Simulation summary

r2SCAN predicts that an O atom (bonded to 2 Ga and 1 Zn; 2.52 Å from the defect) at interstitial H (charge -1; as H on metal; nearest metals Ga at 1.8 Å, Zn at 1.8 Å, Zn at 2.0 Å, Ga at 2.7 Å and In at 3.5 Å) in amorphous InGaZnO$_{4}$ generated with a cooling rate of 270 K/ps (remark: not checked against measurements; a learned potential made the glass; usually not the lowest form at this charge; without the cell's charged background, about 0.2 eV higher per unit of positive charge; with the core hole its sign may differ) has a ΔE$_{B}$(O 1s, initial state) with respect to the pristine-film O average of -0.03 eV and an O 1s binding energy shift in the initial-state approximation, relative to the same atom without the defect of -0.28 eV.